First-principles data

Compound; Theory; Remark; Result
a-Si0.62N0.32H0.06 (density 2.383 g/cm³); r2SCAN+rVV10; a learned potential made the glass; "Young's modulus 138.921 GPa; mean coordination 3.627; mean bond length 2.030 Å; formation energy -0.436 eV/atom; pressure -3.395 GPa"
a-Sb48Se47Ge5; r2SCAN+rVV10; a learned potential made the glass; "harmonic heat capacity (500 K) 0.248 J/(g K); harmonic heat capacity (600 K) 0.249 J/(g K)"
amorphous BaO-doped Al2O3 (13.1 mol% BaO); r2SCAN+rVV10; a learned potential made the glass; "density 3.358 g/cm³; Young's modulus 142.262 GPa; mean coordination of the cations 4.763; mean bond length 1.933 Å; formation energy -3.230 eV/atom"
amorphous Hf46Si39La15 oxide; r2SCAN+rVV10; a learned potential made the glass; "harmonic heat capacity (500 K) 0.431 J/(g K); harmonic heat capacity (600 K) 0.450 J/(g K)"
a-Ta2O5-WO3 (27.6 mol% WO3, balance Ta2O5); r2SCAN+rVV10; a learned potential made the glass; "harmonic heat capacity (500 K) 0.351 J/(g K); harmonic heat capacity (600 K) 0.364 J/(g K)"
a-Bi2O3-Nb2O5 (41 mol% Nb2O5, balance Bi2O3); r2SCAN+rVV10; a learned potential made the glass; "harmonic heat capacity (500 K) 0.344 J/(g K); harmonic heat capacity (600 K) 0.354 J/(g K)"
a-Te71Si20As9; r2SCAN with HSE06's shift; "a learned potential made the glass; this method failed a lab check: Tauc gap, between like materials"; calculated Tauc gap 0.847 eV
amorphous In51Ga39Zn10 oxide; r2SCAN+rVV10; a learned potential made the glass; "density 6.161 g/cm³; Young's modulus 106.169 GPa; mean coordination of the cations 4.975; mean bond length 2.045 Å; formation energy -1.848 eV/atom"
a-Y2O3-Al2O3-HfO2 (23 mol% HfO2 and 13.3 mol% Al2O3, balance Y2O3); r2SCAN with HSE06's shift; a learned potential made the glass; "calculated Tauc gap 5.447 eV; refractive index at 633 nm 1.969"
Co68P19W13 amorphous alloy; r2SCAN; a learned potential made the glass; "density 10.122 g/cm³; mean coordination 11.953; mean bond length 2.519 Å; formation energy -0.034 eV/atom"
amorphous HfO2-doped Al2O3 (11.3 mol% HfO2); r2SCAN; a learned potential made the glass; static dielectric constant 8.977
amorphous In64Ga21Sn15 oxide; r2SCAN+rVV10; a learned potential made the glass; "density 6.509 g/cm³; Young's modulus 110.549 GPa; mean coordination of the cations 5.442; mean bond length 2.097 Å; formation energy -1.823 eV/atom"